Formula	Symmetry	System	Method	Remark	Result
NbWO4	Pmn21	+3.6% biaxial strain in the (001) plane	GGA-PBE	-	density of states within about 0.4 eV of the Fermi energy 0.483 states/eV per atom; E_strain 26.41 meV per atom; mean in-plane stress (negative in compression) 9.958 GPa
hexagonal Cu3 S2 Se1	P-6m2	-	GGA-PBEsol	-	density of states within about 0.4 eV of the Fermi energy 0.310 states/eV per atom
monoclinic Ge2 Ni3 Pt5 Si6	Pm	+0.75% uniaxial strain parallel to [100]	r²SCAN	-	density of states within about 0.4 eV of the Fermi energy 0.284 states/eV per atom
tetragonal Co2 Pt3 Si10	I4/mmm	-	GGA-PBEsol	-	density of states within about 0.4 eV of the Fermi energy 0.193 states/eV per atom
monoclinic C5 Si1 Sn6	Cm	at p = 4 GPa	r2SCAN+D3(BJ)	-	density of states within about 0.4 eV of the Fermi energy 0.248 states/eV per atom
triclinic Hf1 Se8 V3	P1	keeping the HfZr3Se8 lattice	GGA-PBEsol	-	density of states within about 0.4 eV of the Fermi energy 0.555 states/eV per atom; spin polarization near EF 80.22 %; largest single-site spin moment (m_max) 1.379 μB
RbCuF3	Pm-3m	-	GGA-PBEsol	-	density of states within about 0.4 eV of the Fermi energy 0.328 states/eV per atom
tetragonal Ni9 Sb1 Sn2	I4/mmm	+1.5% uniaxial strain parallel to [100]	GGA-PBE	doubtful: the average over energy may be far from the value at the Fermi level itself, and can even change the other way	density of states within about 0.4 eV of the Fermi energy 0.869 states/eV per atom
trigonal C4 Ge4 Hf3 Si5	P3m1	at p = 5 GPa	LAK	-	density of states within about 0.4 eV of the Fermi energy 0.184 states/eV per atom
rhombohedral Al1 O3 V1	R3c	spin polarization neglected	r²SCAN	-	density of states within about 0.4 eV of the Fermi energy 0.988 states/eV per atom
monoclinic Nb2 Re2 Se7 Te1	Pm	-	optB88-vdW	-	density of states within about 0.4 eV of the Fermi energy 0.534 states/eV per atom
orthorhombic Nb3 O8 Ta1	Pmmm	+2% biaxial strain parallel to (010)	WC	-	density of states within about 0.4 eV of the Fermi energy 0.507 states/eV per atom
Zr2WMo3N6	P3m1	-1% biaxial strain in the (11-20) plane	r²SCAN	-	density of states within about 0.4 eV of the Fermi energy 0.369 states/eV per atom; E_strain 4.682 meV per atom; mean in-plane stress (negative in compression) -6.855 GPa
Pd4GeSi	Pmmn	at 4 GPa	revTPSS	-	density of states within about 0.4 eV of the Fermi energy 0.435 states/eV per atom
RhCo11	Pmm2	at 10 GPa	LDA	-	density of states within about 0.4 eV of the Fermi energy 1.307 states/eV per atom; spin polarization near EF -2.48 %; largest single-site spin moment (m_max) 1.576 μB
rhombohedral Co8 Nb1 Ta3	R3m	-	GGA-PBE	-	density of states within about 0.4 eV of the Fermi energy 1.486 states/eV per atom; spin polarization near EF -10.02 %; largest single-site spin moment (m_max) 0.334 μB
orthorhombic Fe3 Ge8 Mn1	C222	-	r²SCAN	-	density of states within about 0.4 eV of the Fermi energy 0.386 states/eV per atom; spin polarization near EF -17.14 %; largest single-site spin moment (m_max) 1.705 μB
Hf3NbO8	P2/m	-	revPBE	doubtful	density of states within about 0.4 eV of the Fermi energy 0.255 states/eV per atom
rhombohedral Li8 Nb1 O6	R-3	-	r²SCAN	doubtful	density of states within about 0.4 eV of the Fermi energy 0.303 states/eV per atom
shandite-type Co3Sn2S2	-	magnetic moments reversed on every other (0001) plane	vdW-DF-cx	-	density of states within about 0.4 eV of the Fermi energy 0.619 states/eV per atom
pyrite-type PdSe2	-	-1.5% biaxial strain parallel to (010)	rev-vdW-DF2	-	density of states within about 0.4 eV of the Fermi energy 0.588 states/eV per atom; E_strain 1.977 meV per atom; mean in-plane stress (negative in compression) -0.885 GPa
monoclinic As8 Ge3 Hf1 Si1 Sn1	Pm	-	WC	-	density of states within about 0.4 eV of the Fermi energy 0.335 states/eV per atom
Pt3P2Se2	I213	-	GGA-PBE	-	density of states within about 0.4 eV of the Fermi energy 0.402 states/eV per atom
HfW3Mo2N6	P-3m1	-	GGA-PBE	-	density of states within about 0.4 eV of the Fermi energy 0.391 states/eV per atom
trigonal Mo1 O9 Se2	P-3m1	-	BLYP	doubtful	density of states within about 0.4 eV of the Fermi energy 0.683 states/eV per atom
CoCu	Cm	-	r²SCAN	-	density of states within about 0.4 eV of the Fermi energy 0.694 states/eV per atom; spin polarization near EF -58.88 %; largest single-site spin moment (m_max) 1.875 μB
Nb2WMoSe8	Pmm2	+1% biaxial strain in the (010) plane	rev-vdW-DF2	-	density of states within about 0.4 eV of the Fermi energy 0.563 states/eV per atom; E_strain 2.647 meV per atom; mean in-plane stress (negative in compression) 1.867 GPa
tetragonal K1 P5 Y1 Zn6	I4mm	-	GGA-PBE	doubtful	density of states within about 0.4 eV of the Fermi energy 0.224 states/eV per atom
MnFePtNi	Pmmm	-	GGA-PBE	-	density of states within about 0.4 eV of the Fermi energy 0.876 states/eV per atom; largest single-site spin moment (m_max) 3.099 μB
LaZn3Si2	P6/mmm	started as P63/mcm	GGA-PBEsol	-	density of states within about 0.4 eV of the Fermi energy 0.440 states/eV per atom; energy difference ΔE with respect to the P6/mmm phase 2.72 meV per atom
orthorhombic Mo1 S8 V1 W2	Pmm2	-1% biaxial strain parallel to (010)	PBE+D3(BJ)	-	density of states within about 0.4 eV of the Fermi energy 0.240 states/eV per atom; E_strain 3.216 meV per atom; mean in-plane stress (negative in compression) -2.897 GPa
orthorhombic Co1 Fe3 Ni5 Pt3	Pmm2	-2.25% biaxial strain parallel to (001)	GGA-PBE	-	density of states within about 0.4 eV of the Fermi energy 0.882 states/eV per atom; spin polarization near EF -51.92 %; largest single-site spin moment (m_max) 2.974 μB; E_strain 11.76 meV per atom; mean in-plane stress (negative in compression) -6.854 GPa